{"compound": "tetragonal LiFe2AlRh2O8", "space_group": "P43212, tetragonal", "method": "r²SCAN+U", "largest atomic moment [μB]": 3.75, "magnetisation [T]": 0.00, "lead of parallel spins over the best other order [meV per magnetic atom]": -18}
{"compound": "PbYMn2Te8", "space_group": "P4mm", "method": "r²SCAN+rVV10", "largest atomic moment [μB]": 4.18, "magnetisation [T]": 0.00, "size of the spin polarisation at Fermi level [%]": 0.00, "lead of parallel spins over the best other order [meV per magnetic atom]": -383}
{"compound": "cubic Cs2Ni2Mo3O12", "space_group": "P213, cubic", "method": "r²SCAN+U", "remark": "the magnetic order is undecided", "largest atomic moment [μB]": 1.73, "magnetisation [T]": 0.00, "lead of parallel spins over the best other order [meV per magnetic atom]": -1}
{"compound": "rhombohedral Sr3MgIrO6", "space_group": "R-3c, rhombohedral", "method": "r²SCAN", "remark": "the magnetic order is undecided", "largest atomic moment [μB]": 0.47, "magnetisation [T]": 0.08, "lead of parallel spins over the best other order [meV per magnetic atom]": 2}
{"compound": "La2Gd2Cu2MnO10", "space_group": "P21/c", "method": "r²SCAN+U", "remark": "the magnetic order is undecided", "largest atomic moment [μB]": 6.83, "magnetisation [T]": 0.00, "lead of parallel spins over the best other order [meV per magnetic atom]": -49.7}
{"compound": "ZnBeMn2Ga4Mo3O16", "space_group": "P3m1", "method": "HSE06", "remark": "the magnetic order is undecided", "largest atomic moment [μB]": 4.16, "magnetisation [T]": 0.00}
{"compound": "monoclinic Ni7O10", "space_group": "P2/m, monoclinic", "method": "r²SCAN+U", "largest atomic moment [μB]": 1.66, "magnetisation [T]": 0.00, "lead of parallel spins over the best other order [meV per magnetic atom]": -82}
{"compound": "trigonal Ba5CaP3", "space_group": "P31m, trigonal", "method": "r²SCAN", "largest atomic moment [μB]": 0.03, "magnetisation [T]": 0.00, "size of the spin polarisation at Fermi level [%]": 0.00}